LiSbS$_2$ (space group P3m1) was studied in GGA-PBEsol, where its volume equals 25 Å³ per atom.
Within GGA-PBE, BAlPSb (space group Pmm2) is found to have a volume of 19 Å³ per atom.
Mo3NbS8 (space group P-6m2) was studied in PBEsol+D3(BJ)-ATM, where its volume equals 17 Å³ per atom.
Within MACE-MPA-0 (machine-learned potential), Pt$_2$VSc (space group Amm2) is found to have a volume of 17 Å³ per atom.